First-principles data

According to r²SCAN+D3(BJ)-ATM, CaYS2 (P63/mmc) has a density of states within about 0.2 eV of the Fermi level of 0.333 states/eV per atom.
At the DFT-PBEsol level, Ba₂SrY₃Ag₃In₃ (Imm2) shows a mean distance from Ba to its 8 nearest neighbours of 3.379 Å.
At the DFT-PBEsol level, AlZrSe (P4/nmm) shows a calculated band gap of 0.00 eV.
At the SevenNet-l3i5 (machine-learned potential) level, IrCoNiAl₃ (Amm2) shows a formation energy of -0.77 eV/atom.
At the PBEsol+SOC level, the CeNi₂P₂ (100) surface (I4/mmm) (slab thickness = 3.9 Å) shows a surface energy of 1.73 J/m2.
At the DFT-HSE06 level, the (11-20) surface of CsLiSnCl6 (P312) (13.0 Å film) shows a calculated band gap of 3.00 eV.
At the DFT-PBEsol level, the (11-20) surface of In5NAs3Sb (R3m) (4.2 Å film) shows an electron affinity of 3.79 eV.
According to PET-OMAD-S (machine-learned potential), ordered Sc₀.₅Al₀.₅N (Pmc2₁) has a formation energy of -1.60 eV/atom.